When SrZn$_2$AlGe (Fmm2, #42) is calculated with r2SCAN meta-GGA, the lattice constant a is 6.101 Å, the lattice constant b is 6.106 Å, the lattice constant c is 10.92 Å, the density is 5.191 g/cm³, the mean distance to the nearest neighbour is 2.712 Å and the mean distance from Al to its 5 nearest neighbours is 2.579 Å.

When MoP (molybdenum phosphide) (Cmcm, #63) is calculated with r2SCAN meta-GGA, the lattice constant a is 3.145 Å, the lattice constant b is 8.499 Å, the lattice constant c is 4.188 Å, the density is 7.531 g/cm³ and the mean distance to the nearest neighbour is 2.394 Å. When MoP (hexagonal, P-6m2) is measured, the density is 7.34 g/cm³ (298 K).